Formula & Space group & Functional & Remark & Highest phonon wavenumber at q = 0 (without LO–TO splitting) [cm⁻¹] \\
\hline
Au2AgSn4 & R-3m & PET-MAD-S 1.6 (machine-learned potential) & without LO-TO splitting & 155 \\
Li7Cu & Cmmm & r2SCAN & without LO-TO splitting & 352 \\